Calculated properties

r2SCAN+U, quasi-harmonic to first order gives AlWO4 in P21/c an average linear thermal expansion coefficient at room temperature (r2SCAN+U) of 4.1 10⁻⁶/K, a mean linear thermal expansion coefficient from 300 to 1000 K calculated with r2SCAN+U of 5.7 10⁻⁶/K, a r2SCAN+U Grüneisen parameter γ at room temperature of 1.13 and a thermal pressure coefficient (∂P/∂T)_V at room temperature (r2SCAN+U) of 3.23 MPa/K.